{"formula": "B1 VC", "xc": "LDA", "theoretical band gap E_g [eV]": 0.00, "expt.": "band gap 0 eV (NaCl type, a metal, no gap)"}
{"formula": "monoclinic Pt5IrWMo", "sg": "Cm", "case": "m/n superlattice, m = 2, n = 2", "xc": "r2SCAN", "volume [Å³/atom]": 15.2}
{"formula": "monoclinic K2Tl2SeS", "sg": "P21/c", "case": "m/n superlattice, m = 2, n = 2", "xc": "rSCAN", "remark": "doubtful: it includes the strain energy of another functional's geometry", "formation energy per atom [eV/atom]": -0.86}
{"formula": "tetragonal Ga2NiCo", "sg": "P4/mmm", "case": "m/n superlattice, m = 3, n = 3", "xc": "HSE06", "theoretical band gap E_g [eV]": 0.00}
{"formula": "tetragonal Al2PtNiZr8", "sg": "P422", "xc": "SevenNet-l3i5 (machine-learned potential)", "formation energy per atom [eV/atom]": -0.42}
{"formula": "orthorhombic ZrHf2N", "sg": "Cmmm", "xc": "HSE06", "theoretical band gap E_g [eV]": 0.00}
{"formula": "trigonal GaAlTi4O2", "sg": "P-3m1", "case": "m/n superlattice, m = 2, n = 2", "xc": "r2SCAN", "density of states within about 0.4 eV of the Fermi energy [states/eV per atom]": 0.587}
{"formula": "AlGaSeS", "case": "two-dimensional structure, bilayer, parallel stacking, Se over S", "xc": "LDA", "remark": "doubtful", "E_vac − E_VBM [eV]": 5.17}